Calculated properties

Task: estimate the r2SCAN+SOC result for ordered Mg$_{1.5}$Cd$_{1.5}$Pt$_{2}$Au (space group I4/mmm) (remark: doubtful).
Answer: energy relative to the composition-weighted average of Mg$_{3}$Pt$_{2}$Au and Cd$_{3}$Pt$_{2}$Au in their P4/mmm forms 0.532 meV per atom